Computed values

DFT-PBEsol gives the band of the bend of OH bonded to two Hf (mixed with the Hf-O stretch of OH bonded to two Hf; the 2nd highest in wavenumber of 3 such; one mode per cell) at the reacting site before the step O-HfCl3* + H2O → O-HfCl2(OH)* + HCl (earlier: HfCl4 binds at O-H and loses Cl as HCl) on hydroxyl-terminated monoclinic HfO2(-111) with 2.3 terminal and 2.3 bridged OH per nm² (1.3 nm² cell) (remark: such values missed their lab check in r2SCAN+rVV10; less sure, as it couples to atoms that were held) a band position (harmonic approximation) of 597 cm-1. DFT-r2SCAN gives a free-standing 0.48 nm diameter [100] nanowire of RuAl (Pm-3m) (4 atoms per repeat, as Al2Ru2, 300 K, current along the wire) (remark: not checked against measurements; a lower magnetic state may have been missed) a ballistic quantum conductance at ΔE_F = -0.2 eV of 4.43 G₀, a ballistic quantum conductance at ΔE_F = -0.1 eV of 4.01 G₀, a ballistic quantum conductance at ΔE_F = +0.1 eV of 3.17 G₀ and a ballistic quantum conductance at ΔE_F = +0.2 eV of 2.97 G₀. HSE06 on r2SCAN geometries predicts that a Ga atom (neighbours O at 1.78, 1.80 and 1.86 Å; nearest metal Ga at 2.97 Å; 1.76 Å from the defect) at an O vacancy (charge +1; the missing O was bonded to 1 In and 3 Ga; nearest metals Ga at 1.6 Å, Ga at 1.8 Å, Ga at 2.3 Å, In at 2.4 Å and Ga at 3.2 Å) in a-In–Ga–Zn–O with cation ratio In:Ga:Zn = 1:3:2 (remark: a learned potential made the glass; this form is never the stable one in HSE06) has a local s spin magnetization inside the PAW sphere of 0.033 electrons, a p spin population ρ_p inside the atom's PAW sphere of 0.068 electrons and a d spin density integrated over the atom's PAW sphere of 0.019 electrons. ωB97M-V//ωB97X-D3(BJ) predicts that the gas-phase ion-pair formation e⁻ + BCl3(NCMe) → BCl2(NCMe)⁺ + Cl⁻ + e⁻ (NCMe: acetonitrile) (remark: not checked against measurements) has a thermodynamic threshold (T = 0 K) of 6.41 eV. B3LYP-D4/C-PCM gives the second TS in the aqueous Al-N bond-breaking reaction between HF and the Al(OH)2(H2O)-NHAl(OH)2(H2O) cluster model of AlN (3 further explicit waters, etchant at 1 mol/L, a path on which the metal first binds the new group; at this point: Al-N breaks) an Al-N bond distance (bond to the leaving group) of 3.039 Å and an imaginary frequency (absolute value) of 109 cm-1. DFT-HSE06 predicts that orthorhombic rhodium silicide (r2SCAN structure, axes b < a < c) has a G/A (ballistic) across (001) of 0.231 ×10¹⁵ S/m², a G/A (ballistic) across (100) of 0.103 ×10¹⁵ S/m², a G/A (ballistic) across (010) of 0.312 ×10¹⁵ S/m², a G/A (ballistic) across (110) of 0.276 ×10¹⁵ S/m², a G/A (ballistic) across (101) of 0.169 ×10¹⁵ S/m² and a G/A (ballistic) across (011) of 0.300 ×10¹⁵ S/m². scalar-relativistic MP2 gives a single gas-phase pair of neutral Na and Cs atoms (lowest electronic state found, relative to the separate atoms) (remark: not checked against measurements) an interaction energy at a separation of 1.2 Å of 53.00 eV, an interaction energy at a separation of 1.3 Å of 38.39 eV, an interaction energy at a separation of 1.4 Å of 28.07 eV, an interaction energy at a separation of 1.5 Å of 20.53 eV, an interaction energy at a separation of 1.6 Å of 14.96 eV and an interaction energy at a separation of 1.8 Å of 7.920 eV. HSE06 on r2SCAN+rVV10 geometries predicts that an antiparallel bilayer of WSi2N4 in AbBcBbA BaAcAaB stacking (sites lettered from the bottom, anions in capitals) (remark: not checked against measurements) has a VBM at Γ relative to the vacuum level above of -5.514 eV, a layer 1 contribution to the VBM (layers counted from the bottom) of 50 %, a layer 2 contribution to the VBM (layers counted from the bottom) of 50 %, a CB edge position (K point) vs. top vacuum level of -2.824 eV, a layer-projected weight of the conduction band minimum (CBM) on layer 1 from the bottom of 50 % and a layer-projected weight of the conduction band minimum (CBM) on layer 2 from the bottom of 50 %. r2SCAN-D4//ωB97X-D3(BJ) predicts that gaseous Fe(CO)2 (name: dicarbonyliron) (remark: not checked against measurements) has a vertical ionization energy of 6.66 eV. DFT-r2SCAN predicts that the vacancy-mediated jump of one Pd solute atom into an adjacent vacant Ru site in hexagonal Ru (ruthenium metal) (P6_3/mmc, No. 194) (2.64 Å jump with fractional vector 0.33, 0.67, 0.5) (remark: not checked against measurements) has a saddle-point energy relative to the initial state of 1.92 eV. HSE06-D3(BJ)//r2SCAN+rVV10 gives the etch step (*Si)SiF3 + H2O(g) → *SiH + SiF3(OH)(g) (H2O breaking the last Si-Si back bond; once the site has reacted with 2 HF) on hydrogen-terminated silicon (110) with one Si-H bond per top-layer atom (1.25 nm² cell) (remark: not checked against measurements) a reactant adsorption energy (negative if bound) of -0.16 eV. ωB97M-V/SMD//B3LYP-D4 gives the third intermediate in the aqueous cleavage of the Si-N bond of Si(SiH3)(NH2)2-NHSiH3 (a cluster model of silicon-rich nitride) by HF2⁻ (3 further explicit waters, etchant at 1 mol/L, associative path; at this point: adduct) a Wiberg bond index of the Si–N bond to the leaving group of 0.43, an IAO charge on the central Si atom of 1.51 e and an IAO charge on the leaving N of -0.96 e. r2SCAN+rVV10 gives the reaction CH3* + H* → CH4(g) (recombinative desorption) at two neighbouring top atoms (Ga-CH3 and Ga-H) on (0001)-oriented GaN with an otherwise H-terminated surface and one Si in place of the nearest top atom of the same kind that is not bound to the reacting site (H on three top atoms in four, 1.05 nm² cell) (remark: not checked against measurements; its electronic state is in doubt) a ΔE to the non-interacting products (reaction energy) of 1.96 eV. transition-state theory on r2SCAN+rVV10 gives the reaction N-H* + Ru(EtCp)(dmpd) → N-Ru(EtCp)* + Hdmpd (Ru(EtCp)(dmpd) = (2,4-dimethylpentadienyl)(ethylcyclopentadienyl)ruthenium) on a-Si3N4 surface bearing 4.3 NH2 groups and 4.3 NH groups per nm² (1.16 nm² cell, gas at 10 Pa) (remark: not checked against measurements; its edge-sharing tetrahedra may be unusually reactive; one patch of a glass that a learned potential made; the slab has a lower form) an Arrhenius activation energy for desorption of the gaseous product at 250 °C of 1.82 eV, a log₁₀ of the Arrhenius prefactor for desorption of the gaseous reaction product, in s⁻¹, at 250 °C of 20.1 and a decadic logarithm of the rate constant for release of the gaseous product from the surface in s⁻¹ at 250 °C of 2.6. optB88-vdW//rev-vdW-DF2 predicts that H2 adsorbed on Rh(111) precovered with 9.9 CO per nm² (1.01 nm² cell) (remark: the same calculation in rev-vdW-DF2 missed its lab check on clean surfaces; it may split as it lands) has an adsorption energy penalty vs. the clean surface (positive = weaker binding) of 0.31 eV. DFT-r2SCAN predicts that a Zn atom (bonded to 4 O; to 5 O without the defect; 2.30 Å from the defect) at an O vacancy holding one H (charge +1; as H on metal; the missing O was bonded to 1 In, 1 Ga and 2 Zn; nearest metals Zn at 1.8 Å, In at 2.2 Å, Zn at 2.3 Å, Zn at 3.0 Å and Ga at 3.1 Å) in amorphous phase of InGaZnO4 (3 K/ps quench) (remark: such values missed their lab check; a learned potential made the glass) has a ⁶⁷Zn C_Q of 19.9 MHz and an electric-field-gradient (EFG) asymmetry η of 0.85.